{"compound": "methyl-functionalized amorphous SiO2 (model of SiOCH) with 2.8 Si-CH3/nm² and 1.4 OH/nm²", "system": "reaction O-H* + AlCl3 → O-AlCl2* + HCl, supercell area of 1.45 nm²", "method": "r2SCAN+rVV10", "remark": "one patch of a glass that a learned potential made; the slab may have a lower form", "interatomic distance across the newly formed Al–O bond in the relaxed product [Å]": 1.67}
{"compound": "ligand exchange reaction [In(H2O)6]³⁺ + C2H3O2⁻ → [In(C2H3O2)(H2O)5]²⁺ + H2O in water", "system": "ligand, in any protonation state: acetate", "method": "r2SCAN-D4/SMD//B3LYP-D4 with no outer waters", "remark": "the same calculation in ωB97M-V/SMD missed its lab check; the method's mean absolute error on like measurements is 8.8 log units", "log stability constant (log₁₀ K) at 25 °C": 13.8}
{"compound": "polar orthorhombic (Pca21) ZrO2 with Mg on 3.12% of the cation sites and Nb on 6.25% of the cation sites", "system": "stress-free, one quasi-random Zr29Nb2MgO64 cell", "method": "r2SCAN+rVV10", "mass per unit volume [g/cm³]": 5.983, "effective polar-mode frequency [cm⁻¹]": 303}
{"compound": "amorphous InGaZnO4", "system": "Zn atom (bonded to 4 O; 2.96 Å from the defect) at an O vacancy holding one H (charge -1; as H on metal; the missing O was bonded to 1 Ga and 2 Zn; nearest metals Ga at 1.8 Å, Zn at 2.1 Å, In at 2.5 Å, Zn at 3.0 Å and Zn at 3.4 Å)", "method": "HSE06 on r2SCAN geometries", "remark": "such values missed their lab check; a learned potential made the glass; metals trap two of the electrons, and in HSE06 such forms are almost never as stable as charge +1; includes a lasting rearrangement of the glass", "⁶⁷Zn quadrupole coupling constant (C_Q) [MHz]": 32.4}
{"compound": "cleavage of the Si–O bond by aqueous OH⁻ in the Si(OH)3-OSiH3 cluster model of SiO2", "system": "extra explicit waters: 2, etchant: 1 M, mechanism: associative", "method": "ωB97M-V/C-PCM//B3LYP-D4", "remark": "this method missed its lab check", "reactant-complex free energy at 25 °C, referenced to the free reactants [kJ/mol]": -29.8, "Gibbs free energy of the first transition state (Si-O bond formation) relative to the separated reactants at 25 °C [kJ/mol]": 14.4, "Gibbs free energy of the intermediate (adduct) relative to the separated reactants at 25 °C [kJ/mol]": -14.7, "ΔG_TS2 relative to the free reactants (Si-O breaking, T = 25 °C) [kJ/mol]": 9.8, "ΔG of the product complex vs. separated reactants (25 °C) [kJ/mol]": -37.9}
{"compound": "model 2 of the a-SiO2/a-InGaZnO4 interface with a nearby oxygen vacancy", "system": "1.8 Å into the amorphous SiO2 from interface 1, total charge 0, reaction: Si-Si + HF → Si-F + H-Si", "method": "HISS", "remark": "one path at one site in one model; may include a change elsewhere in the stack; the reactants have a lower arrangement; not checked against measurements", "initial-state energy, EIS, with the lone neutral site and HF in the gas phase as the energy zero [eV]": -0.18}
{"compound": "SiCl2 adsorbed on Si-terminated tetragonal MoSi2(112)", "method": "optB88-vdW//rev-vdW-DF2", "remark": "the same calculation in rev-vdW-DF2 missed its lab check", "adsorption energy ΔE_ads (exothermic negative) [eV]": -2.11, "formation energy referenced to gas-phase HCl, SiH4 and H2 [eV]": -2.36}
{"compound": "freestanding corundum-type Ga2O3 (α phase, R-3c) nanosheet with (11-20) faces and a thickness of 6 cation layers", "system": "Miller indices referred to a 5.0 × 5.0 × 13.4 Å cell, clean surface", "method": "r2SCAN+rVV10", "remark": "this method missed its lab check", "deviation of the cation interplanar spacing d_1,2 from its bulk value (planes indexed from the surface, averaged over the two film surfaces) [%]": 3.4, "deviation of the cation interplanar spacing d_2,3 from its bulk value (planes indexed from the surface, averaged over the two film surfaces) [%]": 0.2, "deviation of the cation interplanar spacing d_3,4 from its bulk value (planes indexed from the surface, averaged over the two film surfaces) [%]": 0.2}